Compound	Space group	System	Method	Remark	Result
Co2PtPd intermetallic	P4/mmm, No. 123	nonmagnetic calculation	LDA+SOC	-	electronic density of states near the Fermi level (within about 0.4 eV) 2.158 states/eV per atom
hafnium vanadium niobium nitride HfVNb2N2	Amm2, No. 38	-	v2-sregTM	-	electronic density of states near the Fermi level (within about 0.2 eV) 0.729 states/eV per atom
hafnium silver germanide HfAgGe2	P4/nmm, No. 129	-	HSE03	-	calculated E_gap 0.00 eV
Rb2SeCl6	Fm-3m	-	HSE06 hybrid DFT	-	conduction-band effective mass 0.59 m_e
CuSbTe2	Cmmm	-	HSE06 hybrid DFT	-	calculated E_gap 0.00 eV
Ti4RuAl5 intermetallic	P4/mmm, No. 123	-	OFR2	-	calculated E_gap 0.00 eV
ZnSc2Zr intermetallic	P4/mmm, No. 123	-	HSE06 hybrid DFT	doubtful: it includes the strain energy of another functional's geometry	enthalpy of formation -0.20 eV atom⁻¹
Li2MgCdBi2	P-4m2	-	HSE06 hybrid DFT	-	atomic volume 26.2 Å^3/atom
Sn3Nb2SSe9	P3m1, No. 156	+4.5% equibiaxial strain in (0001), other strain components zero	SG4	-	electronic density of states near the Fermi level (within about 0.4 eV) 0.386 states/eV per atom
Mn3Co2PtIr2 intermetallic	Fmm2, No. 42	-	HSE06 hybrid DFT	not the ground state	calculated E_gap 0.00 eV
Hf3TiCr2Si4	Amm2	-1% uniaxial strain along [100]	r2SCAN meta-GGA	-	calculated E_gap 0.00 eV
vanadium titanium oxide V2Ti2O7	Fd-3m, No. 227	-	BLYP	-	calculated E_gap 0.15 eV
titanium hafnium molybdenum carbide Ti2HfMoC4	C2/m, No. 12	-	r2SCAN meta-GGA	-	shortest Mo–neighbor distance in the first coordination shell 2.195 Å; longest Mo–X distance (X = first-shell neighbor) 2.207 Å
lead cadmium tin selenide PbCdSn2Se4	Cmme, No. 67	-	DFT-LDA	doubtful: it includes the strain energy of another functional's geometry	enthalpy of formation -0.48 eV atom⁻¹
Ba8Cu3Au3Zn2 intermetallic	P1, No. 1	-	r²SCAN+D3(BJ)-ATM	-	electronic density of states near the Fermi level (within about 0.4 eV) 0.756 states/eV per atom
Al4CuSb4Te	Cm, No. 8	-	vdW-DF2	doubtful: it includes the strain energy of another functional's geometry	enthalpy of formation -0.21 eV atom⁻¹